First-principles data

Rb<sub>2</sub>NaHgF<sub>6</sub> (space group I4/m)
functional: PBEsol
formation energy: -2.1 eV per atom